[DFT-r2SCAN] PdPt7Ge4Si4 (space group Cm) (remark: doubtful: it includes the strain energy of another functional's geometry): formation energy = -0.56 eV atom⁻¹
[DFT-PBE] Sc2AlN3 (scandium aluminum nitride) (space group C2/m, monoclinic): formation energy = -1.59 eV atom⁻¹
[DFT-PBEsol] SrPbHfTiO6 (space group Pmmm): formation energy = -2.94 eV atom⁻¹
[PET-OMAD-S (machine-learned potential)] InSbTe3 (space group R3m, rhombohedral), two-dimensional (2D) nanosheet, 1 layer thick (remark: doubtful: it includes the strain energy of another functional's geometry): formation energy = -0.16 eV atom⁻¹
[WC] NaLiAl2O4 (sodium lithium aluminum oxide) (space group C2/m, monoclinic) (remark: doubtful: it includes the strain energy of another functional's geometry): formation energy = -2.66 eV atom⁻¹
[DFT (LDA)] Sn3SeS5 (space group R3) (remark: doubtful: it includes the strain energy of another functional's geometry): formation energy = -0.53 eV atom⁻¹
[PET-MAD-S 1.6 (machine-learned potential)] Ti3Nb2CN4 (space group Cm, monoclinic): formation energy = -1.55 eV atom⁻¹
[DFT (LDA)] SnGeS2 (space group Pmc21) (remark: doubtful: it includes the strain energy of another functional's geometry): formation energy = -0.45 eV atom⁻¹
[SevenNet-0 (machine-learned potential)] Ge2N2O (space group Cmc2_1, orthorhombic): formation energy = -0.59 eV atom⁻¹
[SevenNet-l3i5 (machine-learned potential)] Al8As7P (space group P3m1, trigonal): formation energy = -0.51 eV atom⁻¹
[DFT-PBEsol] Bi2TeSSe, two-dimensional (2D) nanosheet: formation energy = -0.27 eV atom⁻¹
[DFT-PBEsol] 2H-LiNbS2 (space group P63/mmc): formation energy = -1.43 eV atom⁻¹
[DFT-PBEsol] Ba6N2BiAs (space group Fm-3m, cubic): formation energy = -0.83 eV atom⁻¹
[MACE-MPA-0 (machine-learned potential)] orthorhombic NiGe: formation energy = -0.31 eV atom⁻¹
[DFT-PBEsol] YB2C2 (space group P4/mbm): formation energy = -0.50 eV atom⁻¹
[PBE+D3(BJ)] Cu2AlBSe4 (space group I-4) (remark: doubtful: it includes the strain energy of another functional's geometry): formation energy = -0.31 eV atom⁻¹